Crystal  Space group  Case  Functional  Remark  Result  measured
As₂CuLiSr₂  P-6m2  -  r2SCAN+rVV10  -  formation energy -1.07 eV/atom  -
PoO(TeO3)  Pca21  -  DFT-HSE06  -  theoretical least direct gap 3.16 eV  -
(120)-oriented ordered Pd₂In₀.₅Al₀.₅ surface  Pmn2₁  -  RPBE  on (120), C next to Pd, O to Al and Pd  barrier to splitting gaseous CO2 in RPBE 0.80 eV; transition-state energy for splitting CO2 in RPBE 0.80 eV  -
(100)-oriented LaS₄Y surface  P2₁  against: TiO2  r2SCAN+rVV10  -  semilocal ionisation energy 5.65 eV; semilocal electron affinity 5.02 eV  -
Co₃O₁₂Sr₄Te  R-3  -  r2SCAN+U  -  magnetic moment 0.00 μB/atom  -
BrClCs₂F₄Te  P-1  -  DFT-r2SCAN  -  theoretical band gap 3.48 eV  -
Cs3Co2NbN4  P-1  -  DFT-HSE06  -  theoretical least direct gap 1.87 eV  -
CdHf₂O₆Sr  Pmc2₁  -  DFT-r2SCAN  -  theoretical band gap 3.61 eV  -
Ba3SnTe4  Cmm2  -  DFT-HSE06  -  theoretical least direct gap 2.41 eV; density 5.23 g/cm³  -
BeO₃Th  Pm-3m  -  DFT-r2SCAN  -  bulk modulus 250 GPa  -
CrB6O12  R-3  -  r2SCAN+rVV10  -  density 2.83 g/cm³; energy above competing phases 171 meV/atom; cohesive energy 6.21 eV/atom  -
IrO₅Ta  Cc  -  DFT-r2SCAN  -  largest atomic moment 0.23 μB; magnetisation 0.00 T; size of the spin polarisation at Fermi level 0.00 %; lead of parallel spins over the best other order -5 meV per magnetic atom  -
Bi₂O₁₂Te₃  C2/c  -  DFT-HSE06  -  theoretical band gap 3.77 eV  -
NaBiS₂ (sodium bismuth disulfide)  C2/c  (001) facet  DFT-r2SCAN  -  surface energy 0.29 J/m2  -
V11S20  C2/m  -  DFT-r2SCAN  -  volume 22.8 Å³/atom  -
Ir₃Si  I4/mcm  -  DFT-r2SCAN  -  density 18.31 g/cm³; energy above competing phases 29 meV/atom; cohesive energy 6.91 eV/atom; states at Fermi level 0.58 per eV per atom  density = 18.52 g/cm³ (SeTl type)
AgF₂LiSr₂Te₂  P-4m2  -  DFT-HSE06  -  magnetic moment 0.00 μB/atom  -
BaGeLa₂S₂  P-3m1  -  r2SCAN+rVV10  -  density 5.16 g/cm³; cohesive energy 5.43 eV/atom; states at Fermi level 0.173 per eV per atom  -
CsRbCa2TiTa2O10  P21  -  DFT-r2SCAN  -  density 5.99 g/cm³; energy above competing phases 4 meV/atom; cohesive energy 6.30 eV/atom  -
GeMo₂Nb₂S₈  P2₁/c  -  r2SCAN+rVV10  -  bulk modulus 70 GPa  -
TaCu3Po3Se  R3m  -  DFT-HSE06  -  theoretical least direct gap 2.10 eV; theoretical band gap with spin-orbit coupling 1.07 eV  -
Al₄Cu₆Se₁₆Zn₇  I-43m  neutral vacancy on the Zn sublattice, zinc-rich environment  DFT-r2SCAN  -  formation energy -0.04 eV  -
Ga₂GeNb₂Si  Cmcm  -  DFT-r2SCAN  -  magnetic moment 0.00 μB/atom  -
Ca₂Fe₆O₁₁  R32  -  r2SCAN+U  -  formation energy -2.02 eV/atom  -
AlPt₆Si₈Zn₂  P-6m2  -  a learned potential, on a structure that the potential relaxed and DFT didn't  -  volume by a learned potential, on a structure that it relaxed and DFT didn't 16.32 Å³ per atom; formation energy by a learned potential, on a structure that it relaxed and DFT didn't -0.442 eV per atom; energy above rivals by a learned potential, on a structure that it relaxed and DFT didn't 97 meV per atom  -
Ca₂CuSi₃  P6/mmm  -  DFT-r2SCAN  -  density 3.12 g/cm³; energy above competing phases 11 meV/atom; cohesive energy 4.23 eV/atom; states at Fermi level 0.22 per eV per atom  -
BaNa₂O₂  P-3m1  ion: Na, by: vacancy, directions: 1  a search for hops corrected in HSE06 (with a learned potential, which alone relaxed some or all structures)  -  migration barrier for Na by vacancies along the easiest path, by HSE06 0.17 eV  -
Ca₁₅CuO₁₆  C2/m  -  r2SCAN0  the magnetic order is undecided  largest atomic moment 0.78 μB; magnetisation 0.00 T; lead of parallel spins over the best other order 0.0 meV per magnetic atom  -
Mn3Co2Te  Cmcm  -  DFT-r2SCAN  -  shear modulus 52 GPa; Young's modulus 132 GPa  -
Ba3GaN3  P63/m  -  DFT-r2SCAN  -  formation energy -0.70 eV/atom  -
cherepanovite (rhodium monoarsenide)  -  (101) facet  DFT-r2SCAN  -  work function 5.11 eV  -
Cu₃O₄  P-1  -  r2SCAN+U+rVV10  -  density 6.08 g/cm³  -